When nitrogen-site phosphorus (P_N) (3-fold site) in rhombohedral Ca3TaNb3N8 (R-3m) (P doping level: 6.25%) is calculated with HSE06, the density of electronic states g(E) within roughly 0.4 eV on either side of the Fermi level is 0.204 states/eV per atom.

We ran HSEsol on Pd substituting for Al in Mn2AlB2 MAB phase (Cmmm) (1 in 5) and found that its density of electronic states g(E) within roughly 0.4 eV on either side of the Fermi level is 0.194 states/eV per atom, its spin polarization P close to the Fermi level is -26.75 %, its cell spin magnetic moment is 30.28 μ_B and its maximum local spin moment is 3.217 μ_B.

We ran PBEsol on Sb substituting for Sn (site 3 of 3) in Mg6Sn5Bi (C2/m) (1 in 10) and found that its density of electronic states g(E) within roughly 0.4 eV on either side of the Fermi level is 0.429 states/eV per atom.

We ran SG4 on monoclinic Rh3GeBi2 (Cm) and found that its density of electronic states g(E) within roughly 0.4 eV on either side of the Fermi level is 0.545 states/eV per atom.

When the neutral phosphorus self-interstitial (P_i) in trigonal Y3PS2 (P-3m1) (supercell size: 24 atoms) is calculated with MS-B86bl, the density of electronic states g(E) within roughly 0.4 eV on either side of the Fermi level is 0.253 states/eV per atom.

When a neutral hafnium-site vacancy (V_Hf) (8-fold site) in tetragonal Hf4MoPd3 (P4/mmm) (supercell size: 32 atoms) is calculated with r²SCAN, the density of electronic states g(E) within roughly 0.4 eV on either side of the Fermi level is 0.750 states/eV per atom.

When plutonium-site lanthanum (La_Pu) in hexagonal PuCl3 (P63/m) (1 of 6 replaced) is calculated with r²SCAN (remark: doubtful), the density of electronic states g(E) within roughly 0.4 eV on either side of the Fermi level is 0.454 states/eV per atom and the spin polarization P close to the Fermi level is 100 %.

When oxygen-site bromine (Br_O) (6-fold site) in orthorhombic SrCu2O3 (Cmmm) (1 of 18 replaced) is calculated with vdW-DF3-opt2, the density of electronic states g(E) within roughly 0.4 eV on either side of the Fermi level is 0.321 states/eV per atom.

We ran HSE06 on W substituting for Ir in L12 TiIr3 (Pm-3m) (16.7% W) and found that its density of electronic states g(E) within roughly 0.4 eV on either side of the Fermi level is 0.574 states/eV per atom.

When sulfur-site nitrogen (N_S) (site 2 of 7) in monoclinic Nb2Mo2S7Se (Pm) (1 of 14 replaced) is calculated with rVV10, the density of electronic states g(E) within roughly 0.4 eV on either side of the Fermi level is 0.576 states/eV per atom.

We ran PBEsol on molybdenum-site sodium (Na_Mo) (site 1 of 2) in hexagonal MoN (P63/mmc) (Na doping level: 6.25%) and found that its density of electronic states g(E) within roughly 0.4 eV on either side of the Fermi level is 0.370 states/eV per atom.

We ran PBEsol on a neutral barium-site vacancy (V_Ba) (site 1 of 2) in trigonal LiBa3Nb2O9 (P-3m1) (supercell size: 45 atoms) and found that its density of electronic states g(E) within roughly 0.4 eV on either side of the Fermi level is 0.745 states/eV per atom.

We ran rev-vdW-DF2 on monoclinic Ti3MoN2 (C2/m) and found that its density of electronic states g(E) within roughly 0.4 eV on either side of the Fermi level is 0.607 states/eV per atom.

We ran r²SCAN on CoCuAl4 (P3m1) and found that its density of electronic states g(E) within roughly 0.4 eV on either side of the Fermi level is 0.401 states/eV per atom, its spin polarization P close to the Fermi level is -21.74 % and its maximum local spin moment is 1.028 μ_B.

We ran r2SCAN+SOC on palladium-site tungsten (W_Pd) in NiAs-type PdTe (1 of 16 replaced) and found that its density of electronic states g(E) within roughly 0.4 eV on either side of the Fermi level is 0.573 states/eV per atom.

When carbon-site sulfur (S_C) in rock salt NbC (Fm-3m) (1 of 27 replaced) is calculated with MS-B86bl, the density of electronic states g(E) within roughly 0.4 eV on either side of the Fermi level is 0.364 states/eV per atom.

We ran LDA on orthorhombic Nb2VCr (Cmmm) and found that its density of electronic states g(E) within roughly 0.4 eV on either side of the Fermi level is 1.343 states/eV per atom.

We ran HSE06 on gold-site zinc (Zn_Au) (6-fold site) in hexagonal LaAu5 (P6/mmm) (Zn doping level: 3.33%) and found that its density of electronic states g(E) within roughly 0.4 eV on either side of the Fermi level is 0.448 states/eV per atom.

We ran TM on Ni substituting for Pd in Y3Ir2Pd (C2/m) (1 in 4) and found that its density of electronic states g(E) within roughly 0.4 eV on either side of the Fermi level is 0.473 states/eV per atom.

When cobalt-site silver (Ag_Co) in full-Heusler Co2FeAl (Ag doping level: 25%) is calculated with HSE06, the density of electronic states g(E) within roughly 0.4 eV on either side of the Fermi level is 0.194 states/eV per atom, the spin polarization P close to the Fermi level is 11.02 %, the cell spin magnetic moment is 11.64 μ_B and the maximum local spin moment is 3.439 μ_B.

When neutral manganese on the platinum site (Mn_Pt) (site 4 of 5) in tetragonal HfMn3Pt12 (P4/mmm) (supercell size: 32 atoms) is calculated with r²SCAN, the density of electronic states g(E) within roughly 0.4 eV on either side of the Fermi level is 0.572 states/eV per atom, the spin polarization P close to the Fermi level is 19.46 %, the cell spin magnetic moment is 32.44 μ_B and the maximum local spin moment is 4.190 μ_B.

When a neutral Nb-on-V antisite in Ta2NbVN4 (Pmm2) (32-atom cell) is calculated with HSE06, the density of electronic states g(E) within roughly 0.4 eV on either side of the Fermi level is 0.041 states/eV per atom.

When a neutral sulfur-site vacancy (V_S) (site 4 of 4) in hexagonal ZrWMo2S8 (P-6m2) (supercell size: 36 atoms) is calculated with HISS+SOC, the density of electronic states g(E) within roughly 0.4 eV on either side of the Fermi level is 0.124 states/eV per atom.

When cubic Co7PdMn4Ga4 (Fd-3m) (distant dopant pair) is calculated with r2SCAN-L, the density of electronic states g(E) within roughly 0.4 eV on either side of the Fermi level is 0.556 states/eV per atom, the spin polarization P close to the Fermi level is 44.31 %, the cell spin magnetic moment is 34.78 μ_B and the maximum local spin moment is 3.074 μ_B.

We ran vdW-DF-C09 on trigonal Zr8Al2C3N3 (P-3m1) and found that its density of electronic states g(E) within roughly 0.4 eV on either side of the Fermi level is 0.285 states/eV per atom.

When Al substituting for Nb (7-fold site) in Nb5Te4 (I4/m) (10% Al) is calculated with r²SCAN, the density of electronic states g(E) within roughly 0.4 eV on either side of the Fermi level is 0.417 states/eV per atom.

We ran AM05 on a neutral Zr vacancy (site 2 of 2) in Zr6C3O2 (C2/m) (33-atom cell) and found that its density of electronic states g(E) within roughly 0.4 eV on either side of the Fermi level is 0.299 states/eV per atom.

When ruthenium-site bismuth (Bi_Ru) in hexagonal RuB (P-6m2) (1 of 18 replaced) is calculated with HSE06, the density of electronic states g(E) within roughly 0.4 eV on either side of the Fermi level is 0.212 states/eV per atom.

When neutral carbon at an interstitial site (C_i) in cubic TaNi4Cu (F-43m) (supercell size: 24 atoms) is calculated with rev-vdW-DF2, the density of electronic states g(E) within roughly 0.4 eV on either side of the Fermi level is 0.676 states/eV per atom.

We ran r²SCAN on cubic Cr2FeAl (F-43m) (remark: doubtful) and found that its density of electronic states g(E) within roughly 0.4 eV on either side of the Fermi level is 0.629 states/eV per atom, its spin polarization P close to the Fermi level is -93.75 % and its maximum local spin moment is 2.887 μ_B.

We ran LDA on MgLa2Cu4Si3 (C222) and found that its density of electronic states g(E) within roughly 0.4 eV on either side of the Fermi level is 0.444 states/eV per atom.

When Ge substituting for Al in Sc3AlO (Pm-3m) (1 in 8) is calculated with HISS, the density of electronic states g(E) within roughly 0.4 eV on either side of the Fermi level is 0.597 states/eV per atom.